{"formula": "Ti2Pd2Ag", "case": "(100) thin film, about 15 Å thick (on the ordered crystal's own axes), with Au for the outermost Pd", "xc": "r2SCAN", "remark": "doubtful", "work function [eV]": 3.86}
{"formula": "ScTi2Ga4(101)", "sg": "No. 139", "case": "8.3 Å film", "xc": "r2SCAN", "work function [eV]": 4.54}
{"formula": "Sc3AgIn2(110)", "sg": "No. 123", "case": "7.1 Å film", "xc": "HSE06", "work function [eV]": 3.88}
{"formula": "ScNiAl2", "case": "(001) thin film, about 13 Å thick, with Ga for the outermost Al", "xc": "HISS", "work function [eV]": 4.27}
{"formula": "Ba8Au2P", "sg": "C2/m", "case": "(100) surface, 6.6 Å film", "xc": "PBEsol", "work function [eV]": 2.50}
{"formula": "TaPt2Si3", "case": "(010) thin film, about 9 Å thick (on the ordered crystal's own axes), with Hf for the outermost Ta", "xc": "HSE06", "work function [eV]": 3.85}
{"formula": "ordered Hf0.5Ti0.5N(10-10)", "sg": "No. 164", "case": "8.9 Å film", "xc": "LDA", "work function [eV]": 3.76}
{"formula": "W3Si4(100)", "sg": "No. 139", "case": "7.9 Å film", "xc": "r2SCAN+SOC", "work function [eV]": 4.62}